Relaxed structures from a DFT study of these cases:
- C on O's site with added H near the interface of amorphous HfO2 on amorphous InGa3Zn2O8
- C on O's site near the interface of amorphous HfO2 on amorphous InGa3Zn2O8

They can include metastable forms and reference structures, such as a clean host or a free molecule. Learned potentials proposed many of the starting structures, and made any amorphous part.

A periodic cell (CGa30Hf40In10O159Zn20, charge -1, net moment 1 μB), relaxed in r2SCAN:
260
Lattice="11 0 0 0 11 0 0 0 25.96" pbc="T T T"
O 6.323 8.412 0.044
O 0.632 1.331 0.336
Ga 0.875 4.854 0.259
Ga 1.859 9.368 0.551
O 4.311 0.019 0.656
O 4.46 5.843 0.682
O 0.562 8.083 0.859
O 3.49 8.495 0.947
Zn 4.857 1.927 0.992
O 10.315 5.854 0.996
In 9.757 2.417 1.067
O 7.78 9.97 1.329
Zn 7.336 0.838 1.716
O 1.869 5.551 1.734
O 7.173 5.798 1.814
Zn 7.127 7.976 1.802
In 9.871 9.828 1.827
O 1.108 10.412 1.917
Ga 1.453 1.322 2.079
O 3.207 2.044 2.122
Ga 4.512 9.784 2.091
O 6.364 2.513 2.202
O 0.634 3.064 2.297
Ga 0.608 6.845 2.334
O 9.088 7.81 2.327
O 9.408 0.863 2.526
Ga 8.963 5.651 2.51
In 3.559 6.734 2.522
O 9.056 3.756 2.582
Zn 2.637 3.828 2.675
Zn 5.983 4.394 2.686
O 5.272 8.079 2.907
O 5.822 10.994 2.941
O 1.798 7.973 3.216
O 4.221 4.843 3.401
O 3.408 10.259 3.506
Zn 4.208 1.085 3.646
O 10.678 5.85 3.601
Zn 7.918 2.695 3.74
Ga 1.595 9.787 3.74
Ga 0.092 4.032 3.822
O 1.234 0.823 4.045
O 10.547 9.609 4.032
O 8.268 6.1 4.283
Ga 6.828 10.645 4.409
In 9.27 7.917 4.494
In 10.171 0.75 4.583
O 1.821 3.97 4.592
O 7.315 8.906 4.646
Ga 5.721 7.917 4.703
O 6.634 3.695 4.781
O 8.059 0.982 4.944
O 3.143 6.631 4.938
O 10.118 2.973 5.004
O 3.892 2.271 5.064
Ga 3.359 4.832 5.193
Ga 7.303 5.213 5.508
O 5.883 6.361 5.606
O 5.892 0.155 5.9
In 2.121 1.549 5.889
O 1.957 9.532 5.909
Zn 5.271 3.024 6.097
Ga 2.829 7.857 6.184
O 4.659 8.524 6.219
O 9.821 7.866 6.487
O 10.662 0.251 6.581
Ga 7.417 0.992 6.778
Ga 10.402 3.382 6.792
Zn 0.024 9.33 6.752
C 2.66 10.601 6.813
O 4.122 4.491 6.867
Ga 4.614 10.293 6.92
O 1.074 2.754 7.242
O 10.476 5.136 7.292
O 7.885 5.162 7.261
Zn 5.627 7.059 7.367
O 6.343 2.3 7.51
O 9.105 2.288 7.616
Ga 9.092 6.599 7.635
O 1.968 7.421 7.747
O 8.234 10.72 7.864
O 7.354 7.609 8.197
Ga 9.883 0.557 8.263
Zn 0.878 5.841 8.295
O 5.634 10.372 8.475
In 7.686 3.556 8.68
O 0.245 9.813 8.719
Ga 2.115 10.306 8.695
Ga 4.165 4.59 8.796
Ga 7.312 9.381 8.844
O 4.497 6.613 8.874
Zn 1.687 2.589 8.985
Zn 5.437 1.414 9.108
O 3.731 2.772 9.103
O 10.139 6.863 9.239
Ga 2.791 7.365 9.481
O 5.976 4.562 9.599
O 2.331 5.418 9.605
O 3.325 9.162 9.618
O 1.927 0.718 9.862
O 9.866 0.988 10.096
O 7.122 1.976 10.058
Ga 10.636 8.657 10.055
In 6.264 6.602 10.177
O 8.854 9.299 10.16
O 8.813 4.118 10.471
O 6.326 8.821 10.456
O 1.248 7.764 10.623
Ga 9.499 5.838 10.704
Ga 4.731 9.835 10.682
O 4.821 0.651 10.772
O 1.11 3.072 10.75
Ga 8.24 0.866 11.02
Zn 0.502 0.411 11.112
In 3.281 1.944 11.147
O 8.075 6.822 11.194
Ga 1.808 4.745 11.409
Zn 7.125 3.41 11.514
O 3.525 3.984 11.651
O 10.937 5.262 11.688
Ga 7.865 8.775 11.692
O 5.033 6.654 11.871
O 0.066 9.597 11.876
In 10.205 3.093 11.989
O 7.606 10.644 12.241
O 4.441 9.317 12.409
O 8.277 2.063 12.502
Ga 4.688 5.028 12.526
Ga 1.1 8.02 12.501
O 10.963 1.276 12.808
O 2.082 6.305 12.834
O 2.772 0.919 12.898
O 6.2 4.096 12.976
Zn 5.637 8.02 13.203
O 1.299 3.714 13.316
O 10.544 7.367 13.39
O 7.538 8.209 13.393
Zn 10.352 10.416 13.465
Zn 3.409 10.213 13.641
O 9.707 4.144 13.82
Hf 0.23 5.489 13.864
Hf 7.38 0.79 14.09
Hf 1.538 1.935 14.083
O 2.057 8.6 14.085
O 4.272 5.222 14.38
Zn 8.892 7.437 14.531
O 5.697 2.011 14.727
Hf 3.146 6.907 14.714
O 8.904 10.672 14.734
Hf 5.729 4.008 15.044
O 4.889 7.922 14.993
O 0.514 10.798 15.065
O 8.434 2.124 15.347
O 6.097 10.601 15.283
O 1.64 5.644 15.371
O 3 2.409 15.504
O 3.282 10.561 15.535
O 7.323 5.051 15.585
O 10.058 5.936 15.612
O 0.359 2.214 15.738
Hf 9.125 4.068 15.812
Hf 9.921 0.85 16.105
Hf 4.582 0.97 16.133
O 7.941 7.884 16.165
Hf 1.545 9.458 16.163
Hf 6.149 8.853 16.431
O 2.671 7.657 16.614
O 10.97 8.107 16.711
O 5.4 3.949 17.038
Hf 1.807 2.989 17.146
O 10.946 4.119 17.072
Hf 0.669 6.206 17.078
O 10.105 10.388 17.505
O 5.94 1.209 17.625
O 5.463 7.185 17.567
O 8.426 4.276 17.728
Hf 6.837 5.626 17.809
Hf 9.119 8.497 17.754
O 9.505 1.841 17.887
O 3.484 1.887 17.904
O 4.923 9.719 17.922
O 7.473 9.697 17.915
O 2.143 10.097 17.903
O 2.176 4.826 18.016
Hf 3.67 8.088 18.442
O 1.026 1.771 18.55
O 8.226 6.851 18.691
Hf 5.269 2.847 18.813
Hf 10.039 3.657 18.909
O 10.741 5.777 18.908
O 1.648 7.526 18.999
Hf 6.407 10.95 19.235
Hf 10.077 0.43 19.254
Hf 2.67 0.506 19.332
O 6.075 4.774 19.432
O 10.128 8.45 19.555
O 3.831 6.469 19.692
O 6.915 2.103 19.807
Hf 1.777 5.632 19.922
O 4.624 0.94 19.995
O 3.253 9.432 20.104
O 8.368 10.812 20.127
O 0.775 10.796 20.189
O 0.72 3.91 20.314
O 8.85 4.54 20.283
O 9.85 2.092 20.472
O 4.197 3.457 20.457
Hf 9.458 6.516 20.455
Hf 0.966 8.779 20.528
O 6.146 9.767 20.964
O 2.354 1.638 21.133
Hf 4.734 5.345 21.211
Hf 7.603 3.274 21.297
O 0.406 6.798 21.272
O 8.047 7.698 21.324
Hf 0.545 2.319 21.541
O 2.646 5.583 21.748
Hf 8.12 9.636 21.82
Hf 4.367 9.065 21.886
O 10.287 9.474 21.944
Hf 4.198 2.044 22.027
O 6.643 4.921 21.996
O 5.299 7.2 22.042
O 2.281 8.444 22.163
O 6.222 2.159 22.515
O 9.147 5.751 22.489
O 4.219 10.993 22.524
O 4.248 4.01 22.94
O 8.687 2.862 22.964
Hf 7.257 6.682 22.981
O 0.46 3.514 23.129
Hf 1.63 6.76 23.09
O 0.441 0.956 23.233
O 7.257 8.701 23.529
O 8.697 10.772 23.494
Hf 10.693 10.159 23.752
Hf 9.634 4.431 23.927
O 3.167 1.745 24.023
O 0.327 8.199 23.981
O 4.304 8.964 24.021
Hf 7.116 2.211 24.411
O 3.136 6.404 24.364
O 5.835 5.981 24.49
O 0.332 5.804 24.558
Hf 3.936 10.889 24.567
O 6.1 0.324 24.687
Hf 1.271 2.23 24.651
Hf 4.154 4.529 24.845
O 8.508 6.502 24.791
O 1.94 10.281 24.937
O 8.038 3.916 25.129
Hf 7.535 9.981 25.168
O 5.447 3.026 25.407
Hf 10.205 7.362 25.433
Hf 4.662 7.479 25.378
O 10.684 3.523 25.535
O 2.337 3.857 25.507
O 9.639 9.423 25.508
O 8.254 1.261 25.867
Zn 7.14 5.433 25.907

A periodic cell (CGa30Hf40In10O159Zn20, charge -2), relaxed in r2SCAN:
260
Lattice="11 0 0 0 11 0 0 0 25.96" pbc="T T T"
O 6.341 8.373 0.009
Ga 0.891 4.829 0.21
O 0.695 1.367 0.442
O 4.47 5.828 0.606
Ga 1.831 9.347 0.57
O 4.318 0.055 0.681
O 0.587 8.005 0.775
O 3.526 8.54 0.829
Zn 4.81 1.959 1.048
O 10.308 5.804 0.953
In 9.77 2.458 1.124
O 7.675 10.001 1.325
Zn 7.288 0.87 1.746
O 1.884 5.444 1.678
O 7.118 5.784 1.817
Zn 7.049 7.956 1.841
In 9.747 9.842 1.828
O 1.035 10.341 1.958
Ga 4.529 9.795 2.102
Ga 1.447 1.313 2.204
O 3.2 2.068 2.227
O 6.312 2.541 2.218
O 9.003 7.743 2.231
In 3.583 6.741 2.337
Ga 0.622 6.75 2.252
O 9.334 0.923 2.493
O 0.631 3.052 2.47
Ga 8.932 5.654 2.502
O 8.945 3.764 2.553
Zn 5.987 4.419 2.761
Zn 2.701 3.839 2.889
O 5.24 8.092 2.853
O 5.789 0.024 3.041
O 1.897 7.851 2.971
O 4.257 5.03 3.475
O 10.639 5.878 3.548
O 3.369 10.193 3.496
Zn 4.151 1.021 3.747
Zn 7.866 2.698 3.745
Ga 1.586 9.594 3.699
Ga 0.193 4.143 3.937
O 10.124 9.678 3.908
O 1.205 0.741 4.085
O 8.266 6.045 4.294
In 10.149 0.764 4.543
In 9.101 7.942 4.484
Ga 6.803 10.615 4.511
O 1.905 4.471 4.634
O 7.143 8.844 4.591
O 6.567 3.677 4.814
Ga 5.403 7.887 4.759
O 8.069 1.015 4.941
O 10.192 3.027 5.027
O 3.497 7.187 5.058
O 3.715 2.143 5.166
Ga 3.438 5.346 5.272
O 1.239 8.885 5.355
Ga 7.266 5.201 5.521
O 5.891 6.36 5.67
O 5.98 0.262 6.016
In 2.071 1.147 6.05
Zn 5.09 3.021 6.103
Ga 2.796 8.523 6.31
O 4.961 8.688 6.432
O 9.652 7.897 6.494
O 10.724 0.284 6.554
Zn 10.973 9.311 6.711
Ga 7.512 1.12 6.81
Ga 10.472 3.36 6.818
O 4.082 4.603 6.872
C 2.914 10.467 7.063
Ga 4.809 10.407 7.152
O 1.098 2.624 7.251
O 7.93 5.161 7.254
O 10.527 5.107 7.358
Zn 5.68 7.152 7.409
O 6.335 2.403 7.507
O 9.105 2.287 7.596
Ga 9.088 6.604 7.649
O 2.064 7.508 7.774
O 8.304 10.735 7.838
Zn 0.963 5.969 8.161
Ga 9.96 0.525 8.262
O 7.403 7.59 8.319
In 7.713 3.603 8.675
O 0.278 9.868 8.712
O 5.81 10.445 8.719
Ga 4.194 4.686 8.799
Ga 2.227 10.323 8.821
O 4.564 6.652 8.934
Ga 7.426 9.396 8.896
Zn 1.749 2.627 8.983
Zn 5.454 1.55 9.149
O 3.767 2.871 9.134
O 10.171 6.903 9.221
Ga 2.853 7.42 9.492
O 2.369 5.481 9.595
O 6.029 4.602 9.655
O 3.386 9.185 9.829
O 1.946 0.764 9.94
Ga 10.688 8.681 10.027
O 9.901 1.026 10.085
O 7.176 2.031 10.052
In 6.321 6.646 10.227
O 8.923 9.325 10.185
O 8.867 4.159 10.453
O 6.415 8.816 10.542
O 1.26 7.792 10.636
O 1.133 3.138 10.741
Ga 9.557 5.876 10.683
Ga 4.88 9.936 10.714
O 4.855 0.772 10.819
Ga 8.285 0.925 11.02
Zn 0.505 0.433 11.137
In 3.277 2.004 11.188
O 8.149 6.836 11.252
Ga 1.83 4.82 11.358
Zn 7.144 3.472 11.495
O 3.52 4.039 11.688
O 10.976 5.311 11.697
Ga 7.944 8.792 11.729
O 5.061 6.713 11.92
O 0.084 9.628 11.9
In 10.236 3.14 11.988
O 7.7 10.681 12.244
O 8.284 2.12 12.502
Ga 4.7 5.079 12.538
Ga 1.119 8.06 12.506
O 4.665 9.504 12.488
O 10.945 1.308 12.819
O 2.111 6.337 12.841
O 2.76 0.942 12.919
O 6.213 4.136 12.968
Zn 5.702 8.076 13.233
O 1.288 3.721 13.344
O 10.593 7.405 13.428
O 7.609 8.253 13.435
Zn 10.338 10.437 13.472
Zn 3.449 10.253 13.64
O 9.711 4.192 13.814
Hf 0.26 5.514 13.866
Hf 7.389 0.813 14.082
Hf 1.521 1.943 14.099
O 2.116 8.645 14.064
O 4.29 5.244 14.399
Zn 8.929 7.439 14.565
O 5.699 2.03 14.704
Hf 3.172 6.933 14.712
O 8.903 10.695 14.752
Hf 5.755 4.028 15.03
O 4.912 7.944 15.005
O 0.516 10.821 15.072
O 8.434 2.149 15.347
O 6.115 10.631 15.306
O 1.658 5.679 15.378
O 2.989 2.426 15.512
O 3.3 10.587 15.548
O 7.34 5.077 15.581
O 10.072 5.961 15.62
O 0.342 2.232 15.756
Hf 9.144 4.088 15.807
Hf 9.913 0.865 16.121
Hf 4.59 1.007 16.127
O 7.937 7.889 16.186
Hf 1.567 9.485 16.155
Hf 6.156 8.877 16.445
O 2.683 7.686 16.611
O 10.98 8.135 16.709
O 5.412 3.94 17.018
O 10.954 4.142 17.073
Hf 0.68 6.234 17.084
Hf 1.807 3.008 17.152
O 10.095 10.406 17.522
O 5.934 1.215 17.63
O 5.462 7.194 17.569
O 8.434 4.289 17.716
Hf 6.846 5.644 17.798
Hf 9.125 8.512 17.76
O 3.483 1.906 17.91
O 9.493 1.853 17.903
O 7.479 9.713 17.927
O 2.135 10.13 17.897
O 2.182 4.841 18.02
O 4.931 9.718 17.951
Hf 3.672 8.091 18.445
O 1.02 1.796 18.557
O 8.228 6.859 18.691
Hf 5.271 2.864 18.809
Hf 10.04 3.665 18.909
O 10.739 5.786 18.906
O 1.642 7.532 18.987
Hf 6.397 10.958 19.243
Hf 10.061 0.441 19.273
Hf 2.659 0.526 19.334
O 6.051 4.798 19.404
O 10.124 8.456 19.555
O 3.823 6.482 19.697
O 6.909 2.112 19.807
Hf 1.769 5.639 19.926
O 4.615 0.943 20.001
O 3.23 9.439 20.101
O 8.354 10.823 20.142
O 0.767 10.806 20.186
O 0.709 3.92 20.323
O 8.834 4.539 20.264
O 4.189 3.46 20.445
O 9.837 2.105 20.491
Hf 9.454 6.509 20.453
Hf 0.961 8.788 20.528
O 6.137 9.765 20.964
O 2.344 1.647 21.14
Hf 4.733 5.343 21.204
Hf 7.62 3.255 21.311
O 0.401 6.803 21.262
O 8.047 7.691 21.317
Hf 0.538 2.329 21.565
O 2.637 5.585 21.746
Hf 8.109 9.626 21.826
Hf 4.353 9.07 21.875
O 10.276 9.485 21.933
Hf 4.201 2.036 22.023
O 6.645 4.91 21.969
O 5.29 7.199 22.037
O 2.26 8.45 22.165
O 6.224 2.148 22.51
O 9.149 5.722 22.471
O 4.201 10.991 22.523
O 4.253 4 22.916
O 8.686 2.85 22.984
Hf 7.262 6.662 22.973
Hf 1.607 6.758 23.088
O 0.422 0.941 23.247
O 0.458 3.498 23.151
O 7.259 8.681 23.524
O 8.684 10.756 23.498
Hf 10.668 10.145 23.758
O 3.165 1.726 24.021
Hf 9.618 4.428 23.95
O 0.272 8.184 23.963
O 4.29 8.974 23.989
O 3.125 6.401 24.336
Hf 7.105 2.201 24.433
O 5.839 5.957 24.447
O 0.313 5.791 24.538
Hf 3.924 10.887 24.587
O 6.071 0.306 24.668
Hf 1.271 2.177 24.687
Hf 4.15 4.514 24.822
O 8.495 6.443 24.765
O 1.909 10.304 24.964
O 8.022 3.903 25.145
Hf 7.505 9.982 25.178
Hf 4.678 7.486 25.304
O 5.422 3.012 25.412
O 2.334 3.832 25.437
Hf 10.169 7.349 25.441
O 10.683 3.482 25.537
O 9.612 9.42 25.537
O 8.229 1.249 25.862
Zn 7.105 5.415 25.918

A periodic cell (CGa30Hf40In10O159Zn20, charge +4), relaxed in r2SCAN:
260
Lattice="11 0 0 0 11 0 0 0 25.96" pbc="T T T"
O 8.243 1.349 0.014
Ga 0.896 4.929 0.128
O 5.732 8.972 0.295
O 0.684 1.332 0.377
Ga 1.729 9.372 0.425
O 4.027 0.19 0.604
O 0.523 7.993 0.605
Zn 4.604 2.028 0.718
O 4.412 5.83 0.735
O 10.105 5.804 0.836
O 3.307 8.489 0.963
In 9.795 2.396 1.101
O 7.853 9.812 1.349
Zn 7.094 7.967 1.446
Zn 7.395 0.708 1.618
O 1.701 5.621 1.675
O 7.162 5.918 1.682
Ga 4.627 9.815 1.765
In 9.905 9.826 1.776
O 1.048 10.345 1.897
Zn 5.522 4.771 1.969
Ga 1.471 1.296 2.088
O 3.137 2.218 2.155
O 5.905 2.814 2.237
Ga 0.334 6.905 2.175
O 0.562 3.04 2.341
Ga 8.884 5.657 2.39
O 9.511 7.765 2.408
O 9.31 0.83 2.567
Zn 2.502 4.03 2.55
In 3.367 6.972 2.616
O 5.873 0.113 2.743
O 8.981 3.75 2.663
O 5.316 7.988 2.851
O 1.541 7.895 3.217
Zn 4.654 1.743 3.32
O 3.442 10.128 3.307
O 4.103 5.066 3.394
Zn 7.422 3.039 3.465
O 10.494 5.784 3.597
Ga 10.858 3.995 3.744
Ga 1.479 9.711 3.711
O 1.173 0.802 3.982
Ga 6.864 10.419 4.133
O 7.918 6.15 4.224
Ga 6.397 7.387 4.19
O 10.562 9.651 4.152
O 7.58 8.79 4.382
In 9.51 7.8 4.494
In 9.979 0.677 4.643
O 1.874 4.098 4.56
O 6.466 3.562 5.003
Ga 3.844 10.595 5.031
O 7.854 0.692 5.068
O 10.379 2.818 5.081
O 3.144 6.905 5.07
O 3.857 1.523 5.152
Ga 3.392 5.127 5.174
In 1.832 2.183 5.383
O 5.613 10.457 5.538
Ga 7.106 5.136 5.605
O 2.244 9.693 5.606
O 5.789 6.474 5.669
Zn 5.054 2.846 6.187
Ga 2.666 8.017 6.355
O 9.874 7.803 6.506
O 10.485 0.176 6.677
Ga 6.834 0.431 6.669
O 3.978 4.352 6.756
Ga 10.444 3.391 6.86
Zn 10.89 9.345 6.946
O 1.1 2.623 7.227
O 7.998 5.027 7.186
O 10.628 5.156 7.156
O 4.273 8.802 7.154
O 6.228 1.984 7.422
Zn 5.633 7.294 7.367
Ga 9.189 6.45 7.599
O 9.154 2.421 7.7
O 1.944 7.403 7.887
C 4.091 9.903 7.857
O 7.954 10.627 7.935
O 7.455 7.467 8.116
O 5.103 10.572 8.138
Ga 9.572 0.69 8.187
Zn 0.898 5.796 8.391
In 7.604 3.444 8.629
O 0.584 9.602 8.747
Ga 4.117 4.558 8.752
O 4.524 6.558 8.816
Ga 7.698 9.088 8.924
Zn 1.746 2.458 8.957
Ga 2.38 10.105 8.973
Zn 5.312 1.506 9.148
O 3.734 2.741 9.067
O 10.182 6.714 9.223
O 5.947 4.497 9.432
O 2.399 5.303 9.599
Ga 2.866 7.222 9.603
O 1.987 0.634 9.863
O 9.766 0.81 10.011
O 7.058 1.941 10.046
Ga 10.837 8.529 10.085
O 3.427 8.96 10.064
In 6.234 6.49 10.16
O 9.061 9.103 10.176
O 6.417 8.833 10.296
O 8.773 4.043 10.44
O 4.801 0.561 10.734
O 1.122 2.964 10.697
Ga 9.488 5.739 10.699
O 1.294 7.532 10.687
Ga 4.891 9.768 10.942
Zn 0.45 0.353 11.01
Ga 8.187 0.835 11.013
O 8.046 6.755 11.101
In 3.259 1.854 11.212
Zn 7.163 3.387 11.532
Ga 1.805 4.596 11.451
O 3.555 3.891 11.643
O 10.926 5.153 11.68
Ga 7.953 8.677 11.707
O 4.999 6.633 11.84
O 0.179 9.509 11.852
In 10.194 3.041 12.041
O 7.684 10.527 12.186
O 8.244 1.999 12.493
Ga 4.652 4.995 12.537
Ga 1.153 7.918 12.544
O 10.94 1.188 12.71
O 4.871 9.414 12.677
O 2.764 0.782 12.912
O 6.233 4.146 12.934
O 2.128 6.18 12.865
O 1.273 3.592 13.254
Zn 5.767 7.825 13.301
O 10.599 7.267 13.389
O 7.656 8.057 13.375
Zn 10.377 10.359 13.414
Zn 3.481 10.116 13.68
O 9.684 4.1 13.853
Hf 0.256 5.388 13.874
Hf 7.368 0.722 14.097
Hf 1.5 1.791 14.089
O 2.142 8.541 14.056
O 4.32 5.155 14.392
Zn 8.949 7.286 14.571
O 5.677 1.986 14.689
Hf 3.171 6.821 14.748
O 8.946 10.643 14.697
Hf 5.833 3.974 15.008
O 4.92 7.819 15.026
O 0.585 10.868 15.021
O 8.367 2.08 15.349
O 6.107 10.578 15.284
O 1.67 5.529 15.386
O 2.924 2.303 15.485
O 0.229 2.317 15.648
O 7.408 5.013 15.614
O 10.098 5.866 15.629
O 3.322 10.487 15.564
Hf 9.2 3.973 15.883
Hf 9.915 0.857 16.07
Hf 4.575 0.955 16.116
O 7.925 7.863 16.126
Hf 1.56 9.462 16.147
Hf 6.147 8.843 16.431
O 2.642 7.619 16.608
O 10.977 8.103 16.619
O 5.437 3.991 17.009
Hf 0.706 6.211 17.05
Hf 1.8 3.011 17.119
O 10.965 4.102 17.149
O 10.181 10.41 17.458
O 5.953 1.233 17.591
O 5.465 7.197 17.591
Hf 9.14 8.562 17.623
Hf 6.822 5.624 17.744
O 8.455 4.317 17.819
O 7.511 9.758 17.825
O 3.506 1.913 17.876
O 9.51 1.872 17.858
O 4.942 9.734 17.927
O 2.162 10.059 17.894
O 2.2 4.833 18.01
Hf 3.66 8.102 18.421
O 1.047 1.755 18.492
O 8.227 6.924 18.613
Hf 5.29 2.859 18.765
O 10.765 5.792 18.87
Hf 10.042 3.686 18.966
O 1.637 7.545 19
Hf 10.072 0.449 19.22
Hf 6.407 10.946 19.178
Hf 2.681 0.523 19.28
O 6.116 4.788 19.427
O 10.126 8.521 19.457
O 3.817 6.461 19.643
O 6.93 2.147 19.798
Hf 1.771 5.645 19.896
O 4.647 0.954 19.976
O 3.246 9.452 20.084
O 0.786 10.84 20.148
O 8.352 10.826 20.092
Hf 9.459 6.663 20.218
O 0.754 3.902 20.29
O 4.194 3.46 20.404
O 9.855 2.11 20.458
O 8.988 4.666 20.546
Hf 0.962 8.832 20.498
O 6.154 9.706 20.869
O 2.384 1.615 21.115
Hf 4.72 5.332 21.11
Hf 7.585 3.313 21.282
O 0.327 6.814 21.264
Hf 0.581 2.307 21.508
O 8.184 7.644 21.454
O 2.636 5.628 21.724
Hf 4.355 9.098 21.813
O 10.259 9.572 21.845
Hf 8.121 9.664 21.774
Hf 4.226 2.036 21.958
O 6.655 4.989 21.997
O 5.218 7.204 21.961
O 2.239 8.489 22.131
O 4.306 0.001 22.495
O 6.235 2.211 22.534
O 4.244 4.031 22.873
Hf 7.018 6.796 22.918
O 8.667 2.883 22.97
Hf 1.576 6.801 23.023
O 0.526 3.494 23.117
O 0.435 0.99 23.213
O 7.01 8.8 23.44
O 8.649 10.734 23.481
O 8.876 6.117 23.725
Hf 10.716 10.179 23.693
O 0.191 8.192 23.833
O 3.217 1.734 24.002
Hf 9.718 4.297 23.965
O 4.207 8.919 23.962
Hf 7.1 2.237 24.431
O 3.077 6.423 24.396
O 0.345 5.796 24.505
Hf 3.971 10.861 24.509
Hf 1.325 2.174 24.641
O 5.817 6.137 24.552
Hf 4.111 4.579 24.73
O 6.127 0.354 24.782
O 1.881 10.303 24.829
Hf 7.574 9.849 25.115
O 8.094 3.936 25.214
Hf 10.024 7.372 25.259
O 5.453 3.138 25.362
Hf 4.501 7.532 25.402
O 10.733 3.48 25.54
O 2.37 3.847 25.489
O 9.748 9.611 25.483
O 8.034 7.649 25.636
Zn 7.379 5.643 25.694
